First-principles data

Compound, System, Theory, Remark, Result
the reaction SiH3N(CH3)2* → N(CH3)2* + SiH3* on Si-terminated C54-TiSi2(111) precovered with 13.2 F per nm², 1.36 nm² cell, r2SCAN+rVV10//rev-vdW-DF2, "the same calculation in rev-vdW-DF2 missed its lab check on clean surfaces' barriers; the layer has a lower arrangement that the search missed; the barrier may be too high, as the path starts above the reactants' lowest state; the surface itself rearranges; counts from the reactant's rearranged layer; the top may be too high, as its layer is in a higher form than the reactant's; the search may have missed a lower arrangement of the layer; may include a further rebuilding of the surface; the layer is metastable; the clean surface's value is doubtful; it binds differently on the clean surface", "change in apparent activation energy relative to the clean surface, both measured from the gas phase 0.69 eV"
non-crystalline Al2O3 carrying 7.2 OH per nm² of surface, "surface Al atom (bonded to 4 O; 3.0 Å below the adsorbate-free surface's top heavy atom) beside reacted Zr(NEtMe)4 (turned into C12H33N4Zr (with H from the slab, on O)), coverage 0.45 per nm²", PBEsol ΔSCF on r2SCAN+rVV10 geometries, "its lab check passed, but had no case like this; one small patch, and a learned potential made the glass; the surface is metastable, as it has a lower form; other products may be lower", Al 2p3/2 relative binding energy (substrate line set to zero) 0.13 eV
alpha-quartz GeO2, Mg at the Ge position, DD-RSH-CAM, this charge state isn't settled, "nearest-neighbour Mg–O distance, charge state 0 1.82 Å; Δr(Mg) from the lattice site, q = 0 0.28 Å"
the gas-phase insertion AlH(CH3)2 + GeH2 → AlH(GeH2CH3)(CH3), -, ωB97X-D3(BJ), -, distance between the Al and C atoms of the reacting bond in the first reactant 1.95 Å; first-reactant Mayer bond order for the Al–C bond that undergoes reaction 1.06; Al partial charge in the first reactant (Hirshfeld scheme) 0.55 e